Simulation summary

ωB97M-V//ωB97X-D3(BJ) run on gas-phase ion-pair formation e⁻ + GeCl(NMe2) → GeCl⁺ + NMe2⁻ + e⁻ (remark: not checked against measurements) finished: thermochemical threshold energy at 0 K = 10.12 eV
CCSD(T)//ωB97X-D3(BJ) run on the gas-phase dissociative electron attachment e⁻ + SeO2Br → SeO2⁻ + Br (remark: not checked against measurements) finished: thermochemical threshold energy at 0 K = -1.77 eV